DFT results

The (0001) surface of rhombohedral Zn3CuMg2 [R-3m, No. 166] was studied in r2SCAN, where its surface energy equals 1.27 J/m².
The (0001) surface of hexagonal Mo3InO6 [P-62m, No. 189] was studied in r2SCAN, where its surface energy equals 0.11 J/m².
The (130) surface of orthorhombic strontium lutetium oxide [Cmcm, No. 63] was studied in r2SCAN, where its surface energy equals 1.00 J/m².
The (10-1) surface of Co9Ga8Sb2 [P-1] was studied in r2SCAN, where its surface energy equals 1.13 J/m².
Within r2SCAN, the (210) surface of monoclinic ordered Mg0.5Cd0.5As2 [P2_1/c, No. 14] is found to have a surface energy of 0.46 J/m².
The (010) surface of NiIn14Ge6S28 [P-1] was studied in r2SCAN, where its surface energy equals 0.30 J/m².
The (11-20) surface of hexagonal Cu8NiGe3 [P6_3, No. 173] (spin-restricted) was studied in r2SCAN, where its surface energy equals 1.22 J/m².
The (001) surface of Cd2SnGeP4 [I-4] was studied in r2SCAN, where its surface energy equals 0.78 J/m².
Within r2SCAN, the (001) surface of triclinic ordered Cs0.5Na0.5Sn0.25Si2.75As2.5P0.5 [P1, No. 1] is found to have a surface energy of 0.20 J/m².
The (331) surface of full-Heusler Co2MnAs was studied in r2SCAN, where its surface energy equals 1.73 J/m².
Within r2SCAN+rVV10, the (0001) surface of hexagonal PtPd2Er6 [P-62m, No. 189] is found to have a surface energy of 1.26 J/m².
Within r2SCAN, the (110) surface of tetragonal Sn3GaPd2 [I-42d, No. 122] is found to have a surface energy of 0.71 J/m².
The (21-30) surface of hexagonal ordered Cd0.25Zn0.75O [P6_3mc, No. 186] was studied in r2SCAN, where its surface energy equals 1.04 J/m².
Within r2SCAN, the (110) surface of orthorhombic beryllium silicon nitride is found to have a surface energy of 2.42 J/m².
The (1-11) surface of triclinic In7Y8PbO24 [P-1, No. 2] was studied in r2SCAN, where its surface energy equals 1.23 J/m².
Within r2SCAN, the (320) surface of CdZnO2 [Pna21] is found to have a surface energy of 1.03 J/m².
Within r2SCAN+rVV10, the (100) surface of B3AsP2 [Cmc21] is found to have a surface energy of 1.74 J/m².
The (211) surface of cubic ordered Sn0.125Ge0.875 [P-43m, No. 215] was studied in r2SCAN+rVV10, where its surface energy equals 1.18 J/m².
The (116) surface of tetragonal Fe2Mn4V5 [I4/mmm, No. 139] was studied in r2SCAN, where its surface energy equals 2.62 J/m².
Within r2SCAN, the (01-16) surface of trigonal TiGa2Se4 [P3m1, No. 156] (remark: perhaps lowered by a distortion) is found to have a surface energy of 0.44 J/m².
The (103) surface of tetragonal MgCs3Cl5 [I4/mcm, No. 140] was studied in r2SCAN+rVV10, where its surface energy equals 0.32 J/m².
The (081) surface of Ta5B6 [Cmmm] was studied in r2SCAN, where its surface energy equals 3.20 J/m².
The (111) surface of cubic W3TaZn4Sr4Ba4O24 [P-43m, No. 215] was studied in r2SCAN, where its surface energy equals 1.05 J/m².
Within r2SCAN+rVV10, the (010) surface of CrVO4-type thallic phosphate is found to have a surface energy of 1.03 J/m².
Within r2SCAN, the (111) surface of monoclinic Ru2Tm2La3 [C2/c, No. 15] is found to have a surface energy of 0.89 J/m².
Within r2SCAN, the (20-3) surface of monoclinic Sc3Lu2O7 [C2/m, No. 12] is found to have a surface energy of 1.37 J/m².
The (110) surface of tetragonal GaZnHgAgSe4 [I-4, No. 82] was studied in r2SCAN+rVV10, where its surface energy equals 0.45 J/m².
The (131) surface of Pt8Al [Cmmm] was studied in r2SCAN, where its surface energy equals 1.90 J/m².
The (11-21) surface of trigonal Ra2P2S6 [P31m, No. 157] was studied in r2SCAN+rVV10, where its surface energy equals 0.41 J/m².
The (001) surface of orthorhombic RhMg4LiF12 [Cmm2, No. 35] was studied in r2SCAN (remark: may be polar), where its surface energy equals 0.94 J/m².
The (001) surface of Na2Ti6C3O6 [C2/m] was studied in r2SCAN, where its surface energy equals 0.78 J/m².
Within r2SCAN+rVV10, the (100) surface of tetragonal CuBaN [P4_2/mmc, No. 131] is found to have a surface energy of 0.89 J/m².